Computed values

[r2SCAN] Ni1 Pr3 (space group Pnma): E_form = -0.14 eV atom⁻¹
[r2SCAN+rVV10] In36OsTe18Se17 (space group P3m1): G-modulus = 16 GPa, elastic modulus = 40 GPa
[r2SCAN] Au3 Ce1 Pt2 (space group P6/mmm): atomic volume = 19.8 Å^3/atom
[r2SCAN] Co3 Fe3 Ge2 (space group Pmmm): E_form = -0.10 eV atom⁻¹
[r2SCAN] Al4 C6 Hf3(0001) surface (space group R-3m): electron work function = 4.16 eV
[RPBE] CuAl2-type FeGe2(101) surface, slab: large: RPBE adsorption energy of C = 3.59 eV, RPBE adsorption energy of O = 0.62 eV, ΔE_C* − ΔE_O* (RPBE) = 2.97 eV
[r2SCAN] Co5 Fe4 (space group I4/mmm): K0 = 201 GPa
[r2SCAN] As1 Nb2 Ni1(100) surface (space group P21/m), NSP calculation: electron work function = 4.39 eV
[r2SCAN] Be15 Fe1 O16 (space group Cm) (remark: the magnetic order is undecided): largest local moment = 3.14 Bohr magnetons, saturation magnetization = 0.20 T, magnetic energy difference ΔE = E_other − EFM (lowest-energy other order) = 0.0 meV per magnetic atom
[PBEsol] Ir2 Si1(210) surface (space group Pnma): surface energy γ = 2.31 J/m^2
[DD-RSH-CAM with spin-orbit coupling] Ca1 Ge1 O5 Zr1 (space group P-1): theoretical E_gap = 7.28 eV
[r2SCAN] Lu2 Mo4 O15(100) surface (space group P21/c): r2SCAN molecular adsorption energy of H2 = -0.12 eV